Simulation summary

| formula | space group | case | method | remark | result |
|---|---|---|---|---|---|
| gaseous Ta(OEt)2 | - | name: diethoxotantalum | binary-encounter-Bethe (BEB) theory on Hartree-Fock orbitals with an ωB97M-V threshold | not checked against measurements; Hartree-Fock's electronic state may differ from DFT's; a ground state's spin is unsure | total electron impact ionisation cross-section at 50 eV 17.7 Å²; total electron impact ionisation cross-section at 70 eV 18.8 Å²; total electron impact ionisation cross-section at 100 eV 18.3 Å²; total electron impact ionisation cross-section at 200 eV 14.7 Å²; total electron impact ionisation cross-section at 500 eV 8.74 Å²; total electron impact ionisation cross-section at 1000 eV 5.33 Å² |
| gas-phase ion-pair formation e⁻ + ZnCl2(OMe2) → ZnCl(OMe2)⁺ + Cl⁻ + e⁻ | - | - | PBE0-D3(BJ)//ωB97X-D3(BJ) | not checked against measurements | thermochemical threshold at 0 K 7.39 eV |
| indium zinc oxide (amorphous, 1 In per 5 Zn) | - | nearest metal to an H on metal at an O vacancy holding one H (charge -1; with two electrons trapped on metals) | r2SCAN meta-GGA | such values missed their lab check; a learned potential made the glass; most sites may ionize in a larger cell; most sites are probably less stable than at charge +1 | average absolute value of e²qQ/h (C_Q) for ⁶⁷Zn at 4 such sites occupied by zinc 13.1 MHz; ⁶⁷Zn C_Q magnitude (min of 4 Zn sites) 12.3 MHz; upper end of the range of ⁶⁷Zn C_Q magnitudes across 4 sites occupied by zinc 14.1 MHz; 1σ scatter of absolute ⁶⁷Zn C_Q values over 4 sites occupied by Zn 0.8 MHz |
| gaseous Al(CH3)2Cl | - | 10 Pa in 100 Pa N2 | PBE0-D3(BJ) | not checked against measurements | log10 f_monomer at equilibrium, formula-unit basis, 100 °C -2.3; log10 f_monomer at equilibrium, formula-unit basis, 200 °C -0.4; log10 f_monomer at equilibrium, formula-unit basis, 300 °C 0.0; log10 f_monomer at equilibrium, formula-unit basis, 400 °C 0.0 |
| ordered Hf0.5Zr0.5O2 | P-1, triclinic | C_Hf, chemically ordered alloy | DD-RSH-CAM | this charge state isn't settled | nearest-neighbor C-O distance (charge state +4) 1.25 Å; distance of the C atom from the lattice site, charge +4 1.28 Å; nearest-neighbor C-O distance (charge state +3) 1.26 Å; distance of the C atom from the lattice site, charge +3 1.38 Å; nearest-neighbor C-O distance (charge state +1) 1.26 Å; distance of the C atom from the lattice site, charge +1 1.34 Å |
| α-cristobalite SiO2(101) with 4.9 single silanols per nm² | - | reaction OH* + EtSH → SEt* + H2O (surface group's replacement), 1.63 nm² cell | rev-vdW-DF2//r2SCAN+rVV10 | not checked against measurements | reactant adsorption energy (negative if bound) -0.60 eV; energy of reaction between isolated reactants and isolated products 0.37 eV; E_rxn at the most stable site found (separated products vs. separated reactants) 0.31 eV; product-complex energy relative to the separated reactants (products adsorbed, not yet desorbed) -0.13 eV; desorption energy of the gas-phase product 0.50 eV |
| 5-layer stack of BN in Ab Bc Cb Bc Ab stacking | - | stacking notation starts at the bottom, capitals mark anions | HSE06-D3(BJ) on r2SCAN+rVV10 geometries | not checked against measurements | electrostatic potential offset between vacuum plateaus (top minus bottom) 0.0 mV; vertical electric polarisation P_2D (upwards taken as positive) 0.000 pC/m |
| substitutional nitrogen impurity (N_O) in amorphous In-Ga-Zn-O of composition In:Ga:Zn = 2:1:2 | - | original O-site coordination: 1 Zn + 3 In at 2.01, 2.08, 2.19 and 2.24 Å, respectively | DD-PBE0 | a learned potential made the glass; not checked against measurements, and a related check on crystals missed; a single hole may be bound too weakly; one site in one model | correlation energy U including structural relaxation -0.79 eV |
| Al(hfac)(CH3) adsorbed on Al-terminated θ-CuAl2(001) | - | hfac: hexafluoroacetylacetonate | rev-vdW-DF2 | - | smallest bond length between O of the adsorbate and Al of the surface 1.86 Å; smallest bond length between C of the adsorbate and Al of the surface 2.10 Å; maximum Al-C bond length within the adsorbate 2.47 Å; maximum Al-O bond length within the adsorbate 1.88 Å; O-C bond length of the adsorbed species 1.53 Å; d_max(C-C) within the adsorbate 1.53 Å |
| COOH(a) → CO(a) + OH(a), NiAl(110), Al/Ni termination | - | - | rev-vdW-DF2 | - | stretched C-O bond length in the TS geometry (bond breaking) 1.51 Å; modulus of the imaginary harmonic frequency of the transition structure on a rigid slab 92 cm-1; transition-state net Bader charge of the adsorbate -0.79 e; zero-point vibrational energy correction to the forward reaction barrier -0.07 eV |
| aqueous H2O2 oxidation of the Si–H bond in the SiGe model cluster Si(GeH3)(OH)2–H | - | multistep oxidation in 1 M etchant with 3 extra explicit solvent waters | r2SCAN-D4/SMD//B3LYP-D4 | this method missed its lab check | Gibbs free energy of the reactant complex relative to the separated reactants at 25 °C 14.7 kJ/mol; ΔG(separated reactants → intermediate adduct) at 25 °C 62.1 kJ/mol; second transition-state free energy at 25 °C for oxygen–hydrogen bond formation with hydrogen transfer and cleavage of the Si–H and O–O bonds, referenced to infinitely separated reactants 62.7 kJ/mol; ΔG of the product complex vs. separated reactants (25 °C) -441.1 kJ/mol |
| tetragonal (P42/nmc) ZrO2 with Ti on 12.5% of the cation sites | - | clamped to the polar phase's (111) plane at +2% biaxial strain, in its own lowest orientation, one quasi-random Zr28Ti4O64 cell | r2SCAN+rVV10 | the tetragonal cell is distorted, and is tetragonal only on average | mean Born charge of titanium 5.28 e; mean Born charge of zirconium 5.43 e; mean Born charge of oxygen -2.70 e |
| gaseous GaCl2(C2H4) | - | name: dichloro(ethylene)gallium | ωB97M-V//ωB97X-D3(BJ) | not checked against measurements | adiabatic ionisation energy 7.08 eV |
| cyclo[CH2CH2CH2CHCH] adsorbed on Si-terminated C49-TiSi2(021) (axes a < c < b) | - | - | detailed balance with unit sticking on rev-vdW-DF2 | this method missed its lab check on binding energies | lg(k_des/s⁻¹) at T = 200 °C 5.2; lg(k_des/s⁻¹) at T = 300 °C 7.4; lg(k_des/s⁻¹) at T = 400 °C 8.9 |
| amorphous SiO2 film on a monolayer of MoS2 | - | Si atom (bonded to 4 O at 1.54 to 1.67 Å; 1.5 Å from the defect's centre; 2.0 Å into the amorphous SiO2 from the interface) at an O dangling bond (backed by one Si) (charge -1; 0.7 Å into the amorphous SiO2 from the interface) in a stack | HSE06 ΔSCF on HSE06+D3(BJ) geometries | atoms' shifts narrowly missed their lab check; one small model of the interface; the frozen core made Si's shifts 12% too large in test molecules | E_B(Si 2p, with defect) − E_B(Si 2p, same atom without defect) -2.35 eV |
| amorphous InGaZnO4 of low density (5.24 g/cm³) | - | In atom (with a share of the trapped electrons; neighbours O at 2.13, 2.19, 2.21 and 2.29 Å; nearest metal In at 2.81 Å; 1.84 Å from the defect) at an O vacancy (charge 0; the missing O was bonded to 2 In and 1 Ga; nearest metals In at 1.7 Å, In at 1.8 Å, Ga at 2.2 Å, Ga at 2.9 Å and In at 3.4 Å) | LAK ΔSCF on r2SCAN geometries | not checked against measurements; a learned potential made the glass | core-electron binding energy shift ΔCEBE of In 3d from the In mean in the defect-free film -0.56 eV |
| Au | Fm-3m | free-standing 0.73 nm diameter [110] nanowire, 7 atoms per repeat | RPBE on rescaled r2SCAN geometries | this method missed its lab check on elements' work functions | work function 4.88 eV |
| monoclinic Ga2O3 | - | N_i, M_tot = 1 μ_B at q = +2, M_tot = 2 μ_B at q = +1, metastable state at q = +2 | HISS + one-dimensional multiphonon theory with HSE06 coupling | other routes probably dominate; depends on where the coupling is taken; such values missed their lab check badly, and real capture can be far faster | electron capture cross-section σ_n at room temperature via direct multiphonon emission, defect charge q = +2 before capture 8.2e-20 cm² |
| Ir(111), with a quarter layer of O in fcc hollows (2×2) | - | Si atom (bonded to 3 H and N; one of 3 alike) of intact adsorbed trisilylamine, coverage 0.98 per nm² | PBEsol ΔSCF on r2SCAN+rVV10 geometries | not checked against measurements; at best metastable, as a reacted form is lower | Si 2p3/2 CLS (reference: Si bonded to 3 H and N in SiH3(NSi2H6) gas, WF of the adsorbate-free surface added) -0.88 eV |
| pristine W(110) | - | HfCl4 adsorbed on a full inhibitor layer of C6H6 (bound by C6H6 → C6H5* + ½ H2; 2.7 per nm²), less one molecule per cell,, cell footprint 1.48 nm² | transition-state theory on rev-vdW-DF2//r2SCAN+rVV10 | not checked against measurements; with estimated vibrations | activation energy for molecular desorption from the Arrhenius equation at 250 °C 2.39 eV; log10 of the rate coefficient for molecular desorption in s⁻¹ at 150 °C -10.1; log10 of the rate coefficient for molecular desorption in s⁻¹ at 250 °C -4.7; log10 of the rate coefficient for molecular desorption in s⁻¹ at 350 °C -1.0 |
| gas-phase ion-pair formation e⁻ + AlMe(acac) → AlMe⁺ + acac⁻ + e⁻ | - | acac: acetylacetonato | PBE0-D3(BJ)//ωB97X-D3(BJ) | not checked against measurements | thermochemical threshold at 0 K 9.06 eV |
| two-atom system of uncharged Ge and Mo in free space | - | lowest electronic state found, unrestricted calculation | scalar-relativistic ωB97M-V | unlike r2SCAN's | 2M_S at R = 0.3 Å 0.00; 2M_S at R = 1.2 Å 0.00; 2M_S at R = 1.3 Å 2; 2M_S at R = 1.8 Å 2; 2M_S at R = 2 Å 2 |
| the reaction CH3CH2CH2CH2* → CH3CH2CHCH2* + H* on Rh(211) | - | - | harmonic transition-state theory on optB88-vdW//rev-vdW-DF2 | the same calculation in rev-vdW-DF2 missed its lab check on barriers | lg(k_fwd/s⁻¹) at 200 °C 12.1; lg(k_fwd/s⁻¹) at 300 °C 12.2; lg(k_fwd/s⁻¹) at 400 °C 12.3; common logarithm of the rate constant of the back reaction in s⁻¹ per site, at 300 °C and unit coverages 7.7 |
| HfSiO4 | I41/amd | Al on Si's site, charge +1, spin 1, about C2 symmetry, nucleus: Si with 4 O at 1.62 to 1.63 Å, 3.27 Å from the atom with the most spin, mean of 2 alike | r2SCAN on HSE06 geometries | a lower, rearranged state exists; the isotropic part lacks core polarization | isotropic HFCC of ²⁹Si 3.14 MHz; ²⁹Si anisotropic hyperfine parameter b (with A∥ = a + 2b) -0.16 MHz |